First-principles data

r²SCAN+rVV10 gives the band of the symmetric C-H stretch of CH3 bonded to Al (4 modes per cell) at the reacting site after the step O-SiMe3* + Al2Me6 → O-Al2Me5* + SiMe4 (earlier: SiMe3(NMe2) binds at O-H and loses NMe2 as HNMe2) on α-cristobalite SiO₂(101) slab bearing 4.9 single silanols (≡Si-OH) per square nanometer of surface (1.6 nm² surface cell) (remark: not checked against measurements; the product may have lower forms) an integrated IR absorption intensity per cell, polarised along the surface normal of 3.6 km/mol.